First-principles data

Formula; System; Method; Remark; Result
hydrogenated amorphous silicon carbon nitride (SiCN:H) with 39 at.% H (model composition Si36N22C28H54); reaction Si-C + CH3OH → Si-OCH3 + H-C of one molecule with one Si-C bond, attack on Si bonded to 1 N and 3 C, cleaving one typical 1.87 Å bond to C that carries 2 H and 2 Si, at 105°, 113° and 117° to that bond; transition-state theory on r2SCAN+rVV10; "not checked against measurements; the glass is a bond-switching model; no tunnelling or back reaction"; log10 of the frequency factor in s⁻¹ at 900 °C, zero-point term included 11.0
porous methylated silica glass (SiCOH) containing two CH3 groups per three Si (modeled by Si27C18O45H54); reaction Si-CH3 + NH3 → Si-NH2 + CH4 of one molecule with one Si-CH3 bond, a single 1.84 Å bond, picked for its low TS energy, between the attacked Si (bound to 3 O, 1 C) and the leaving C (bound to 3 H, 1 Si, angles to the bond 109°, 112°, 112°); transition-state theory on r2SCAN+rVV10; "not checked against measurements; the glass is a bond-switching model; no tunnelling or back reaction"; "log10 of the frequency factor in s⁻¹ at 25 °C, zero-point term included 12.6; log10 of the reaction rate constant k in s⁻¹ at 400 °C, starting from the molecular precursor state beside the bond -5.3; log10 of the number of reactions per bond per second at 400 °C when equilibrated with the gas at 1 bar -9.0; log10 of the frequency factor in s⁻¹ at 400 °C, zero-point term included 11.4; log10 of the reaction rate constant k in s⁻¹ at 900 °C, starting from the molecular precursor state beside the bond 1.4; log10 of the number of reactions per bond per second at 900 °C when equilibrated with the gas at 1 bar -2.7"
low-density amorphous form of SiO2; reaction Si-O + HF → Si-F + H-O of one molecule with one Si-O bond, attack at the Si of one SiO4 unit, 1.62 Å bond taken as typical, leaving O shared by 2 Si with a bridging angle of 125°; transition-state theory on r2SCAN+rVV10; "not checked against measurements; the glass is a bond-switching model; the attacked bond doesn't fully break; no tunnelling or back reaction"; "log10 of the frequency factor in s⁻¹ at 25 °C, zero-point term included 13.9; log10 of the reaction rate constant k in s⁻¹ at 400 °C, starting from the molecular precursor state beside the bond 5.2; log10 of the number of reactions per bond per second at 400 °C when equilibrated with the gas at 1 bar -1.4; log10 of the frequency factor in s⁻¹ at 400 °C, zero-point term included 13.2; log10 of the reaction rate constant k in s⁻¹ at 900 °C, starting from the molecular precursor state beside the bond 8.4; log10 of the number of reactions per bond per second at 900 °C when equilibrated with the gas at 1 bar 1.6"